Calculated properties

CoVS3 (P21/m)
functional: rVV10
density of states N(E) averaged over approximately EF ± 0.4 eV: 0.596 states/eV per atom